Simulation summary

[optB88-vdW//rev-vdW-DF2] reaction Rh(C2H4)2(Cp)* → Rh(C2H4)(Cp)* + C2H4* on Rh(111) precovered with 1.9 (Cp) per nm², surface cell area 1.57 nm² (remark: the same calculation in rev-vdW-DF2 missed its lab check on clean surfaces' barriers; any barrier to entering the layer is left out; only an estimate, as no saddle converged): energy of the transition state relative to the gas-phase reactant = -0.04 eV
[harmonic transition-state theory on optB88-vdW//rev-vdW-DF2] CH3N(a) → CH2N(a) + H(a) on the Si-terminated (110) face of Mo5Si3 (remark: the same calculation in rev-vdW-DF2 missed its lab check on barriers): log10 of the forward rate constant in s⁻¹ (200 °C) = 1.8, log10 of the forward rate constant in s⁻¹ (300 °C) = 3.7, log10 of the forward rate constant in s⁻¹ (400 °C) = 5.0, log10 of the backward rate constant in s⁻¹ (300 °C, per site at unit coverages) = 5.9
[HSE06 on r2SCAN geometries] amorphous 1:3:2 indium-gallium-zinc oxide, Ga atom (bonded to 4 O; 3.22 Å from the defect) at an O vacancy holding one H (charge +1; as H on metal; the missing O was bonded to 1 In, 1 Ga and 2 Zn; nearest metals Ga at 1.8 Å, Zn at 1.9 Å, In at 2.4 Å, Zn at 2.6 Å and Ga at 3.6 Å) (remark: such values missed their lab check; a learned potential made the glass): quadrupole coupling C_Q of ⁷¹Ga = 15.4 MHz
[r2SCAN-D4//ωB97X-D3(BJ)] gas-phase dissociation MoMeF4 → MoMeF3 + F (remark: not checked against measurements): bond dissociation energy at 0 K = 4.38 eV
[r2SCAN with semicore states] gallium zinc oxide (amorphous, 1 Ga per 1 Zn), Zn atom (bonded to 5 O at 1.99 to 2.27 Å), non-defective cell, melt-quench realization 1 (remark: such values missed their lab check; a learned potential made the glass): quadrupole coupling C_Q of ⁶⁷Zn = 20.0 MHz
[r2SCAN meta-GGA] HfSiO4 (space group I41/amd), N on O's site, charge -1: Bader charge of O (mean over 2 atoms 3.1 Å from the defect's centre) = -1.49 e, Bader charge of Si (one atom 3.3 Å from the defect's centre) = 3.19 e, Bader charge of O (one atom 3.4 Å from the defect's centre) = -1.48 e, Bader charge of O (one atom 4.2 Å from the defect's centre) = -1.49 e
[r2SCAN+rVV10 with PBEsol's Born charges and ε∞] anatase TiO2/HfO2 (100) superlattice, 1 and 1 cation planes in turn, stress-free, space group P21/m, the ideal anatase cell's axes, single domain at 0 K and fixed strain (remark: this method missed its lab check): lowest principal static permittivity = 12.4, middle principal static permittivity = 27.1, highest principal static permittivity = 46.0
[DD-RSH-CAM] zinc-blende InP (space group F-43m), Ir on In's site: emission width at 300 K (hole capture at charge 0) = 0.29 eV
[r2SCAN+rVV10] porous organosilicate glass (SiCOH) with a CH3:Si ratio of 2:3 (Si27C18O45H54 model), reaction Si-O + NH3 → Si-NH2 + H-O of one molecule with one Si-O bond, in the activated complex formed at one typical bond 1.62 Å long, with 3 O and 1 C around the attacked silicon and 2 Si around the outgoing oxygen at 152° to the bond (remark: the glass is a bond-switching model): Bader charge of the attacked Si = 3.12 e, Bader charge of the leaving O = -1.55 e, Bader charge of the molecule's N = -1.48 e, Bader charge of the transferred H = 0.57 e
[r2SCAN+rVV10] bare Cu(111), reaction SiMe3Cl → SiMe3* + Cl* (SiMe3Cl = chlorotrimethylsilane), 0.88 nm² cell: Si-Cl distance at the transition state (a bond that the reaction breaks) = 2.45 Å, lower bound on the transition state's imaginary frequency = 176 cm-1, zero-point correction to the transition-state energy (relative to the separated reactants) = -0.03 eV
[r2SCAN+rVV10] CH4 adsorbed on bare rutile TiO2(110), coverage 0.87 per nm², intact: net Bader charge on the adsorbate = 0.02 e, vacuum level shift on adsorption = -0.19 eV
[r2SCAN meta-GGA] amorphous InGaZnO4 (cooled at 3 K/ps), Zn atom (bonded to 4 O; to 5 O without the defect; 3.54 Å from the defect) at interstitial H (charge -1; as a hydroxyl; nearest metals Ga at 2.4 Å, Zn at 2.6 Å, Ga at 2.6 Å, In at 2.7 Å and In at 2.9 Å) (remark: not checked against measurements; a learned potential made the glass; metals trap two of the electrons, and in HSE06 such forms are almost never as stable as charge +1; includes a lasting rearrangement of the glass; without the cell's charged background, about 0.2 eV higher per unit of positive charge; with the core hole its sign may differ): initial-state Zn 1s binding-energy shift (relative to its element's mean in the defect-free film) = 0.25 eV, initial-state Zn 1s binding-energy shift (relative to the same atom without the defect) = 0.19 eV
[HSE06 ΔSCF on r2SCAN+rVV10 geometries] silanol-terminated SiO2 (α-cristobalite, (101) face) with 4.9 single ≡Si–OH sites per nm², C atom (in C2H7AlN; bonded to 3 H and C) of the adsorbed product of the step O-AlEt2* + NH3 → O-AlEt(NH2)* + C2H6 (earlier: AlEt3 monomer binds at O-H and loses Et as C2H6), at a coverage of 0.61/nm² (remark: its lab check passed, but had no case like this; the product may have lower forms): core-level C 1s binding energy (from the vacuum level of the adsorbate-free surface, calibrated to one measured line) = 289.77 eV
[scalar-relativistic ωB97M-V] helium–platinum neutral-atom pair in isolation, lowest electronic state found, relative to the separated-atom limit (remark: not checked against measurements): interaction energy (0.35 Å apart) = 702.3 eV, interaction energy (0.4 Å apart) = 494.2 eV, interaction energy (0.45 Å apart) = 353.7 eV, interaction energy (0.5 Å apart) = 257.0 eV
[r2SCAN+rVV10] brookite TiO2 with 1 Al for Ti and 1 Sb for Ti in 16 formula units, lowest arrangement found, stress-free, space group P1 (remark: not checked against measurements; the brookite cell's phonons weren't tested): shortest lattice constant = 5.128 Å, middle lattice constant = 5.440 Å, longest lattice constant = 9.161 Å, volume per formula unit = 31.94 Å³, largest displacement from an ideal site = 0.13 Å
[rev-vdW-DF2 on r2SCAN+rVV10 geometries] Si46N32C26H28 model of a-SiCN:H at 21 at% H, reaction Si-C + HF → Si-F + H-C of one molecule with one Si-C bond, minimum over the sampled bonds of this type (remark: the same calculation in r2SCAN+rVV10 missed its lab check on reaction energies; the glass is a bond-switching model; this glass's gap and easiest reactions may be those of defects): reaction energy (from the free gas and the empty glass, negative if favourable) = -2.10 eV
[rev-vdW-DF2] atomic N adsorbed on Si-terminated TiSi(210) (axes b < c < a): shortest bond from adsorbate N to surface Si = 1.77 Å, shortest bond from adsorbate N to surface Ti = 1.91 Å
[rev-vdW-DF2] surface reaction MoCl5(ads) + SiI3(ads) → MoCl4(ads) + SiClI3(ads) on Si-terminated Mo3Si(110): Mo-Cl distance in the transition state (breaking bond) = 2.94 Å, Cl-Si distance in the transition state (forming bond) = 2.87 Å, magnitude of the transition state's imaginary frequency (rigid slab) = 97 cm-1, net Bader charge on the adsorbate in the transition state = -1.77 e, zero-point correction to the forward barrier = -0.01 eV
[r2SCAN on HSE06 geometries] theta-Al2O3 (space group C2/m, No. 12), vacant O site, charge -1, spin 1/2, on the O site with 3 Al at a mean 1.79 Å, about Cs symmetry, nucleus: O with 4 Al at 1.88 to 1.98 Å, 4.4 Å from the atom with the most spin, mean of 2 alike (remark: in a test radical the isotropic part was over 25% off the all-electron value): isotropic ¹⁷O hyperfine coupling a = -37.3 MHz, axial ¹⁷O hyperfine coupling b (A∥ = a + 2b) = -3.74 MHz
[harmonic transition-state theory on optB88-vdW//rev-vdW-DF2] surface reaction CH3NC(CH2)NCH3* → CH3NC(CH2)NCH2* + H* on the Si-terminated MnP-type RhSi(011) surface (axes b < a < c) (remark: the same calculation in rev-vdW-DF2 missed its lab check on barriers): log10 of the forward rate constant in s⁻¹ (200 °C) = 2.5, log10 of the forward rate constant in s⁻¹ (300 °C) = 4.2, log10 of the forward rate constant in s⁻¹ (400 °C) = 5.4, log10 of the backward rate constant in s⁻¹ (300 °C, per site at unit coverages) = 9.2
[r2SCAN meta-GGA] amorphous 10:1:1 indium-gallium-zinc oxide, In atom (bonded to 5 O; 2.73 Å from the defect) at an O vacancy holding one H (charge +1; as H on metal; the missing O was bonded to 4 In; nearest metals In at 2.0 Å, In at 2.3 Å, In at 2.6 Å, In at 2.7 Å and Ga at 3.4 Å) (remark: not checked against measurements; a learned potential made the glass; without the cell's charged background, about 0.2 eV higher per unit of positive charge; with the core hole its sign may differ): initial-state In 1s binding-energy shift (relative to its element's mean in the defect-free film) = 0.30 eV, initial-state In 1s binding-energy shift (relative to the same atom without the defect) = 0.25 eV
[r2SCAN ΔSCF on r2SCAN+rVV10 geometries] AlN(0001) with 3/4 ML of F (1 ML = one per top-layer Al atom), surface Al atom (bonded to F and 3 N; 1.7 Å below the adsorbate-free surface's top heavy atom; one of 2 alike) beside intact adsorbed HfCl4, at a coverage of 1.00/nm² (remark: its lab check passed, but had no case like this; the slab has an unscreened polarization field; a bond of the surface opens): final-state (screening) part of the Al 2p3/2 shift (relative to the substrate's own line) = 0.39 eV
[PBE0-D3(BJ)/SMD//B3LYP-D4] H3O⁺-assisted cleavage of the Si–Ge bond by HF in water for the Si(GeH3)(OH)2-GeH3 cluster model of SiGe, 1 M pre-complexed etchant, +3 explicit H2O, associative route (remark: this method missed its lab check; the change with temperature is unreliable; ωB97M-V's barriers for Ge and SiGe are far above those from measured etch rates): log10 of the Eyring rate per bond in s⁻¹ (80 °C, 1 mol/L of preassociated etchant) = -0.4
[r2SCAN + transition-state theory with r2SCAN vibrations] IrSi (space group Pnma, No. 62), V_Ir-V_Si divacancy (remark: this method missed its lab check on diffusion in compounds; the perfect crystal would probably distort at 0 K; a lower path may exist; the crystal distorts easily, so it may depend on the cell): log10 of the defect's own diffusion coefficient in cm²/s at 300 °C (along c) = -18.5